DFT results

compound; case; theory; remark; quadrupole coupling C_Q of ¹¹⁵In [MHz]
low-density a-InGaZnO₄ model with ρ = 4.75 g·cm⁻³; "In atom (bonded to 5 O; 2.96 Å from the defect) at interstitial H (charge +1; as a hydroxyl; nearest metals In at 2.6 Å, In at 2.6 Å, In at 3.0 Å, Ga at 3.0 Å and Zn at 3.3 Å)"; HSE06 on r2SCAN geometries; "such values missed their lab check, which had only other elements; a learned potential made the glass"; 270